Simulation summary

1. In/V co-substituted anatase TiO2 with 1 In and 1 V on the Ti sublattice per 16 f.u., lowest-energy config. found, stress σ = 0, s.g. P1, ideal anatase axes a ≤ b: LDA (remark: not checked against measurements; the cell is polar, so this may be a frozen ferroelectric's response; includes local shifts around the defects) polarization estimated from nominal ionic charges 5.3 μC cm⁻²
2. perovskite BaTiO3 with 4 Na for Ba and 4 Nb for Ti in 8 formula units, one quasi-random cell, stress-free, space group Cc, pseudocubic axes a ≤ b ≤ c: LDA (remark: not checked against measurements; the cell is polar, so this may be a frozen ferroelectric's response; includes local shifts around the defects) polarization estimated from nominal ionic charges 21.9 μC cm⁻²
3. anatase-structured TiO2–ZrO2 ordered as a (001) superlattice, (5/1) cation-plane superlattice, fully relaxed to zero stress, SG C2221, a ≤ b in the undistorted anatase setting: LDA (remark: not checked against measurements; functionals disagree on whether it's polar) polarization estimated from nominal ionic charges 0.0 μC cm⁻²